| Crystal | Symmetry | Case | Functional | Remark | Result |
|---|---|---|---|---|---|
| CoPrSi | No. 129 | - | r²SCAN+rVV10 | - | centroid of the Pr-projected phonon DOS 115 cm^-1; centroid of the Co-projected phonon DOS 205 cm^-1; centroid of the Si-projected phonon DOS 310 cm^-1 |
| PtK3H5 | No. 127 | electron carriers | r²SCAN with spin–orbit coupling | - | Seebeck coefficient S at T = 900 K and doping concentration 1e+18 cm⁻³ -754 μV K⁻¹; Seebeck coefficient S at T = 900 K and doping concentration 1e+19 cm⁻³ -555 μV K⁻¹; Seebeck coefficient S at T = 900 K and doping concentration 1e+20 cm⁻³ -357 μV K⁻¹; Seebeck coefficient S at T = 900 K and doping concentration 1e+21 cm⁻³ -160 μV K⁻¹ |
| CuCa2O2Br2 | No. 139 | T = 300 K | r²SCAN+rVV10 | - | median heat-carrier speed in the most thermally conductive direction 2.3 km s⁻¹; median heat-carrier lifetime in the most thermally conductive direction 3.4 ps |
| HfSrGeO5 | No. 15 | - | r2SCAN | - | convex hull distance ΔE_hull 0.0 meV atom⁻¹; atomization energy per atom 6.30 eV per atom; theoretical density 6.22 g/cm3; formation energy E_f calculated with spin–orbit coupling (SOC) -3.016 eV per atom |
| MgB7 | No. 74 | - | r²SCAN with spin–orbit coupling | - | undoped electrical conductivity over relaxation time at 900 K 0.00052 ×10¹⁸ per Ω m s |
| FeC6H2O4N2·2H2O | No. 2 | - | r²SCAN+rVV10 | - | centroid of the Fe-projected phonon DOS 200 cm^-1; centroid of the C-projected phonon DOS 914 cm^-1; centroid of the O-projected phonon DOS 468 cm^-1; centroid of the N-projected phonon DOS 730 cm^-1; centroid of the H-projected phonon DOS 1671 cm^-1 |
| TiGeTe4 | Cmc21 | - | r²SCAN and r²SCAN+rVV10 | - | ε_∞ 16.9; ionic dielectric constant 3.81; refraction index 4.11; Δn 0.976; below-bandgap Fresnel reflectance 0.371; electronic part of the polarisability (α_el) 34.1 Å³ per formula unit |
| Ruddlesden-Popper SrLa2Al2O7 | I4/mmm | - | r2SCAN | without LO-TO splitting | top zone-centre optical mode 759 cm^-1 |